DFT results

BCl$_2$/α-cristobalite SiO$_2$(101), single-silanol density 4.9 nm⁻², intact molecule, surface coverage 0.61 nm^-2 / ωB97M-V//r²SCAN+rVV10 (remark: the same calculation in r2SCAN+rVV10 missed its lab check; at best metastable, as a reacted form is lower in r2SCAN+rVV10) / adsorption energy E$_{ads}$ (negative = exothermic) -0.77 eV
Langmuir–Hinshelwood step N$_2$H$_4$* + Cl* → NH$_2$NH* + HCl* on the (110) surface of Mo precovered with 8.9 Cl per nm², slab cell with a surface area of 1.12 nm² / r²SCAN+rVV10//rev-vdW-DF2 (remark: not checked against measurements; the layer rearranges into a higher form than its reference, and a lower one may exist) / reaction energy relative to isolated adsorbed species, without coadsorbate interactions 0.23 eV
InGaZnO$_4$ (amorphous, low density, 5.53 g/cm³), O atom (bonded to 1 Ga and 2 Zn at 1.83 to 1.88 Å), sample 4, generated by quenching, no defect introduced / HSE06 on r²SCAN geometries (remark: such values missed their lab check; a learned potential made the glass) / ¹⁷O quadrupole coupling constant (C_Q) 4.01 MHz
hydroxylated monoclinic HfO$_2$($\bar{1}$11) surface with terminal and bridging OH densities of 2.3 and 2.3 nm⁻², respectively, reaction O-H* + (O)2Hf(NMe2)2* → (O)3Hf(NMe2)* + HNMe2 (later ligand exchange; following O-H* + Hf(NMe2)4 → O-Hf(NMe2)3* + HNMe2 and then O-H* + O-Hf(NMe2)3* → (O)2Hf(NMe2)2* + HNMe2; the grafted Hf is bonded to four O of the surface), in-plane supercell area 1.31 nm² / rev-vdW-DF2//r²SCAN+rVV10 (remark: not checked against measurements; may be largely strain) / desorption energy of the volatile product 1.65 eV
AlEt3 adsorbed on Si0.5Ge0.5(100), with OH on each dimer's Si and H on its Ge, on alternate sides of the row, coverage 0.82 per nm², reacted: split into AlC4H11O (with OH from the surface, unbound) and C2H5 (on Si), 1 Al-C bond opened / rev-vdW-DF2//r²SCAN+rVV10 (remark: not checked against measurements; one random arrangement of the alloy; counts from the monomer, though the vapour can be largely dimers; other products may be lower) / adsorption energy of the reacted state relative to the gas-phase molecule (negative if exothermic) -1.60 eV
reaction cod* + O* → cyclo[CCH2CH2CHCHCH2CH2CH]* + OH* on Ru(0001), cod: 1,5-cyclooctadiene / optB88-vdW//rev-vdW-DF2 (remark: the same calculation in rev-vdW-DF2 missed its lab check) / reaction barrier referenced to the separately adsorbed reactants 1.28 eV
OH-terminated amorphous Al$_2$O$_3$ (7.2 OH nm⁻²), tetraisopropoxohafnium adsorbed, A = 2.22 nm², P = 10 Pa / transition-state theory on HSE06-D3(BJ)//r²SCAN+rVV10 (remark: not checked against measurements; includes a surface proton's move; one patch of a glass that a learned potential made; the slab has a lower form) / common logarithm of the fraction of sites occupied by the intact molecule at equilibrium at 250 °C, disregarding reactions 0.0
diamond cubic Si, Si$_{i}$-B$_{Si}$, charge 0, spin 1/2, about Cs symmetry, nucleus: Si with 4 Si at 2.32 to 2.38 Å, 4.58 Å from the atom with the most spin / r²SCAN on HSE06 geometries (remark: this charge is never the stable one) / Voronoi spin population of the atom 0.031 electrons
gaseous TiBr2, name: titanium dibromide / binary-encounter-Bethe (BEB) theory on Hartree-Fock orbitals with an ωB97M-V threshold (remark: not checked against measurements; Hartree-Fock's electronic state may differ from DFT's) / total ionization cross section at an incident electron energy of 10 eV 0.107 Å² / total ionization cross section at an incident electron energy of 12 eV 0.590 Å² / total ionization cross section at an incident electron energy of 15 eV 2.81 Å² / total ionization cross section at an incident electron energy of 20 eV 5.89 Å² / total ionization cross section at an incident electron energy of 30 eV 9.25 Å² / total ionization cross section at an incident electron energy of 50 eV 11.4 Å²
amorphous In-Ga-Zn-O (In:Ga:Zn = 10:1:1), In atom (neighbours O at 2.10, 2.14, 2.14 and 2.21 Å; H at 1.80 Å; nearest metal In at 3.32 Å; 1.8 Å from the defect) at an O vacancy holding one H (charge -1; as H on metal; the missing O was bonded to 4 In; nearest metals In at 1.7 Å, In at 1.9 Å, In at 2.2 Å, In at 3.1 Å and In at 3.7 Å) / r²SCAN (remark: such values missed their lab check, which had only other elements; a learned potential made the glass; it may ionize in a larger cell; metals trap two of the electrons, and in HSE06 such forms are almost never as stable as charge +1) / QCC C_Q for In-115 -155 MHz / asymmetry η$_Q$ of the quadrupole coupling tensor 0.77
reaction VO(NH$_2$)$_3$(g) → VO(NH$_2$)$_2$(g) + NH$_2$(g) / ωB97M-V//ωB97X-D3(BJ) (remark: not checked against measurements; unsure, as CCSD(T) disagrees) / bond strength (BDE, 0 K) 2.92 eV